DFT results

Formula & Symmetry & measured & Theory & Remark & Result \\
\hline
CaSc2MoO6 & P1 & - & r2SCAN+U and HSE06 & signs depend on the cell's orientation & piezoelectric strain coefficient d31 -0.2 pC/N; piezoelectric strain coefficient d32 1.1 pC/N; piezoelectric strain coefficient d33 -3.0 pC/N; piezoelectric strain coefficient d34 -2.3 pC/N; piezoelectric strain coefficient d35 0.5 pC/N; piezoelectric strain coefficient d36 -2.0 pC/N \\
Mg3BaGeN4 & Cm, monoclinic & - & r²SCAN & signs depend on the cell's orientation & piezoelectric strain coefficient d31 0.8 pC/N; piezoelectric strain coefficient d32 -2.6 pC/N; piezoelectric strain coefficient d33 -0.3 pC/N; piezoelectric strain coefficient d35 3.5 pC/N \\
BaAg2GeSe2S2 & C2 & - & r2SCAN+rVV10 and r2SCAN & signs depend on the cell's orientation & piezoelectric strain coefficient d34 -6.2 pC/N; piezoelectric strain coefficient d36 -8.7 pC/N \\
AlCrMoO6 & P42nm & - & r2SCAN+U and HSE06 & signs depend on the cell's orientation & piezoelectric strain coefficient d15 -4.7 pC/N; piezoelectric strain coefficient d31 -0.6 pC/N; piezoelectric strain coefficient d33 0.0 pC/N \\
GaCdSbTe & R3m, rhombohedral & - & r2SCAN+rVV10 and r2SCAN & signs depend on the cell's orientation & piezoelectric strain coefficient d15 3.2 pC/N; piezoelectric strain coefficient d22 1.2 pC/N; piezoelectric strain coefficient d31 -0.2 pC/N; piezoelectric strain coefficient d33 -0.7 pC/N \\
wurtzite AlN & P63mc & piezoelectric coefficient d15 = 4 pC/N (wurtzite, single crystal, 298 K), piezoelectric coefficient d31 = -2 pC/N (hexagonal), piezoelectric coefficient d33 = 4.9 pC/N & r²SCAN & signs depend on the cell's orientation & piezoelectric strain coefficient d15 -2.5 pC/N; piezoelectric strain coefficient d31 -2.1 pC/N; piezoelectric strain coefficient d33 5.0 pC/N \\
Ge7Si9 & Pm & - & r²SCAN & signs depend on the cell's orientation & piezoelectric strain coefficient d31 0.0 pC/N; piezoelectric strain coefficient d32 0.0 pC/N; piezoelectric strain coefficient d33 0.0 pC/N; piezoelectric strain coefficient d35 0.0 pC/N \\
AgInGeSe4 & I-4 & - & r2SCAN+rVV10 and r2SCAN & signs depend on the cell's orientation & piezoelectric strain coefficient d14 -8.2 pC/N; piezoelectric strain coefficient d15 -1.3 pC/N; piezoelectric strain coefficient d31 4.0 pC/N; piezoelectric strain coefficient d36 -18.1 pC/N \\
CrZnSF5 & P1, triclinic & - & r2SCAN+U and HSE06 & signs depend on the cell's orientation & piezoelectric strain coefficient d11 -2.0 pC/N; piezoelectric strain coefficient d12 -1.3 pC/N; piezoelectric strain coefficient d13 -1.7 pC/N; piezoelectric strain coefficient d14 3.0 pC/N; piezoelectric strain coefficient d15 -1.4 pC/N; piezoelectric strain coefficient d16 7.2 pC/N \\
TiAg2SrS4 & I222, orthorhombic & - & r²SCAN & signs depend on the cell's orientation & piezoelectric strain coefficient d14 18.3 pC/N; piezoelectric strain coefficient d25 19.4 pC/N; piezoelectric strain coefficient d36 7.2 pC/N \\
SrLiB3S6 & Cc, monoclinic & - & r²SCAN & signs depend on the cell's orientation & piezoelectric strain coefficient d31 -1.7 pC/N; piezoelectric strain coefficient d32 0.5 pC/N; piezoelectric strain coefficient d33 -0.8 pC/N; piezoelectric strain coefficient d35 1.2 pC/N \\
defect chalcopyrite cadmium indium telluride & I-4, tetragonal & - & r2SCAN+rVV10 and r2SCAN & signs depend on the cell's orientation & piezoelectric strain coefficient d14 7.3 pC/N; piezoelectric strain coefficient d15 1.4 pC/N; piezoelectric strain coefficient d31 1.4 pC/N; piezoelectric strain coefficient d36 8.5 pC/N \\
Sn2CdBeP4 & I-4, tetragonal & - & r²SCAN & signs depend on the cell's orientation & piezoelectric strain coefficient d14 0.1 pC/N; piezoelectric strain coefficient d15 0.1 pC/N; piezoelectric strain coefficient d31 0.4 pC/N; piezoelectric strain coefficient d36 0.3 pC/N \\
bismuth orthosilicate & I-43d, cubic & - & r²SCAN & signs depend on the cell's orientation & piezoelectric strain coefficient d14 -1.7 pC/N \\
SnIn2MgO6 & R3, rhombohedral & - & r²SCAN & signs depend on the cell's orientation & piezoelectric strain coefficient d11 -0.6 pC/N; piezoelectric strain coefficient d14 1.7 pC/N; piezoelectric strain coefficient d15 -0.6 pC/N; piezoelectric strain coefficient d22 0.4 pC/N; piezoelectric strain coefficient d31 0.2 pC/N; piezoelectric strain coefficient d33 -3.9 pC/N \\
SrAg2SnSe3S & P1 & - & r2SCAN+rVV10 and r2SCAN & signs depend on the cell's orientation & piezoelectric strain coefficient d11 -2.4 pC/N; piezoelectric strain coefficient d12 3.9 pC/N; piezoelectric strain coefficient d13 -5.2 pC/N; piezoelectric strain coefficient d14 1.5 pC/N; piezoelectric strain coefficient d15 -23.4 pC/N; piezoelectric strain coefficient d16 -5.2 pC/N \\
CdInSbTe & R3m & - & r2SCAN+rVV10 and r2SCAN & signs depend on the cell's orientation & piezoelectric strain coefficient d15 1.6 pC/N; piezoelectric strain coefficient d22 0.1 pC/N; piezoelectric strain coefficient d31 -0.1 pC/N; piezoelectric strain coefficient d33 0.0 pC/N \\
InYTeS & R3m, rhombohedral & - & r2SCAN+rVV10 and r2SCAN & signs depend on the cell's orientation & piezoelectric strain coefficient d15 27.9 pC/N; piezoelectric strain coefficient d22 0.3 pC/N; piezoelectric strain coefficient d31 13.5 pC/N; piezoelectric strain coefficient d33 -7.6 pC/N \\
BaB2S4 & Cc & - & r²SCAN & signs depend on the cell's orientation & piezoelectric strain coefficient d11 5.0 pC/N; piezoelectric strain coefficient d12 -9.3 pC/N; piezoelectric strain coefficient d13 6.0 pC/N; piezoelectric strain coefficient d15 15.3 pC/N; piezoelectric strain coefficient d24 -4.1 pC/N; piezoelectric strain coefficient d26 -16.9 pC/N \\
Cu2C5NH4SCl & Pc, monoclinic & - & r²SCAN & signs depend on the cell's orientation & piezoelectric strain coefficient d31 -0.5 pC/N; piezoelectric strain coefficient d32 0.7 pC/N; piezoelectric strain coefficient d33 2.4 pC/N; piezoelectric strain coefficient d35 6.5 pC/N \\
AuBa2P & R3m, rhombohedral & - & r2SCAN+rVV10 and r2SCAN & signs depend on the cell's orientation & piezoelectric strain coefficient d15 -1.1 pC/N; piezoelectric strain coefficient d22 -1.1 pC/N; piezoelectric strain coefficient d31 2.6 pC/N; piezoelectric strain coefficient d33 -5.9 pC/N \\
MgCdTe2 & Cm & - & r2SCAN+rVV10 and r2SCAN & signs depend on the cell's orientation & piezoelectric strain coefficient d31 -1.4 pC/N; piezoelectric strain coefficient d32 3.4 pC/N; piezoelectric strain coefficient d33 -2.1 pC/N; piezoelectric strain coefficient d35 3.9 pC/N \\
wurtz-stannite MgCu2SiSe4 & - & - & r²SCAN & signs depend on the cell's orientation & piezoelectric strain coefficient d15 -2.3 pC/N; piezoelectric strain coefficient d24 -2.9 pC/N; piezoelectric strain coefficient d31 -1.7 pC/N; piezoelectric strain coefficient d32 -1.4 pC/N; piezoelectric strain coefficient d33 3.0 pC/N \\
Zn2CdO3 & Cc, monoclinic & - & r²SCAN & signs depend on the cell's orientation & piezoelectric strain coefficient d11 -8.3 pC/N; piezoelectric strain coefficient d12 8.9 pC/N; piezoelectric strain coefficient d13 -0.5 pC/N; piezoelectric strain coefficient d15 -8.2 pC/N; piezoelectric strain coefficient d24 -7.7 pC/N; piezoelectric strain coefficient d26 16.3 pC/N \\
Zn4SeS3 & P-43m, cubic & - & r²SCAN & signs depend on the cell's orientation & piezoelectric strain coefficient d14 -1.9 pC/N \\
VZr9O20 & P1, triclinic & - & r2SCAN+U and HSE06 & signs depend on the cell's orientation & piezoelectric strain coefficient d11 0.7 pC/N; piezoelectric strain coefficient d12 -0.2 pC/N; piezoelectric strain coefficient d13 -2.3 pC/N; piezoelectric strain coefficient d14 1.4 pC/N; piezoelectric strain coefficient d15 8.4 pC/N; piezoelectric strain coefficient d16 -0.8 pC/N \\
Ga4Sb3As & I-42m, tetragonal & - & r2SCAN+rVV10 and r2SCAN & signs depend on the cell's orientation & piezoelectric strain coefficient d14 -5.0 pC/N; piezoelectric strain coefficient d36 -4.9 pC/N \\
AlGaMgTeSe3 & P1, triclinic & - & r2SCAN+rVV10 and r2SCAN & signs depend on the cell's orientation & piezoelectric strain coefficient d21 0.1 pC/N; piezoelectric strain coefficient d22 -0.2 pC/N; piezoelectric strain coefficient d23 0.2 pC/N; piezoelectric strain coefficient d24 -1.0 pC/N; piezoelectric strain coefficient d25 -3.9 pC/N; piezoelectric strain coefficient d26 0.7 pC/N \\
wurtz-stannite CdLi2SiS4 & - & - & r²SCAN & signs depend on the cell's orientation & piezoelectric strain coefficient d15 -9.5 pC/N; piezoelectric strain coefficient d24 -9.4 pC/N; piezoelectric strain coefficient d31 -2.1 pC/N; piezoelectric strain coefficient d32 -5.5 pC/N; piezoelectric strain coefficient d33 6.8 pC/N \\
CuAu-ordered Ga2SbAs & P-4m2, tetragonal & - & r2SCAN+rVV10 and r2SCAN & signs depend on the cell's orientation & piezoelectric strain coefficient d15 -5.4 pC/N; piezoelectric strain coefficient d31 -2.6 pC/N \\
AgMgInSe3 & Cm & - & r2SCAN+rVV10 and r2SCAN & signs depend on the cell's orientation & piezoelectric strain coefficient d31 -0.6 pC/N; piezoelectric strain coefficient d32 5.1 pC/N; piezoelectric strain coefficient d33 -4.9 pC/N; piezoelectric strain coefficient d35 -6.1 pC/N \\
CrAlInF6 & C2, monoclinic & - & r2SCAN+U and HSE06 & signs depend on the cell's orientation & piezoelectric strain coefficient d34 10.6 pC/N; piezoelectric strain coefficient d36 13.6 pC/N \\